Calculated properties

[DFT-r2SCAN] Ag7NbS6O24 (space group #148): number of electrons in occupied 2p states per O atom = 4.9, centre of gravity of the occupied O 2p states with respect to the top of the valence band = -4.38 eV
[r²SCAN+rVV10] C30H25BBr3N6Tl (space group #146): number of electrons in occupied 4p states per Br atom = 5.0, centre of gravity of the occupied Br 4p states with respect to the top of the valence band = -2.70 eV
[DFT-r2SCAN] GaRuCo2C (space group #123): number of electrons in occupied 3d states per Co atom = 7.7, occupied Co 3d band centre relative to EF = -2.38 eV, number of electrons in occupied 4d states per Ru atom = 7.2, occupied Ru 4d band centre relative to EF = -3.22 eV, number of electrons in occupied 4s states per Ga atom = 1.2, occupied Ga 4s band centre relative to EF = -7.91 eV
[r²SCAN+rVV10] C16H14CdN4O2Se2 (space group #14): number of electrons in occupied 2p states per N atom = 3.7, centre of gravity of the occupied N 2p states with respect to the top of the valence band = -3.98 eV, number of electrons in occupied 1s states per H atom = 0.7, centre of gravity of the occupied H 1s states with respect to the top of the valence band = -5.66 eV, number of electrons in occupied 4p states per Se atom = 4.3, centre of gravity of the occupied Se 4p states with respect to the top of the valence band = -1.48 eV